| crystal | method | remark | hopping rate per path along the step edge, at its foot, at 25 °C [s⁻¹] | hopping rate per path along the step edge, at its foot, at 100 °C [s⁻¹] | hopping rate per path along the step edge, at its foot, at 250 °C [s⁻¹] | hopping rate per path along the step edge, at its foot, at 400 °C [s⁻¹] |
|---|---|---|---|---|---|---|
| Ni/Ag(100), single adatom at a close-packed step | transition-state theory on PBEsol with r2SCAN+rVV10's prefactor | the same calculation in r2SCAN+rVV10 missed its lab check on barriers; the adatom is metastable, as it's lower once it enters or rearranges the surface; functionals disagree on its spin | 570 | 55000 | 1e+07 | 1.8e+08 |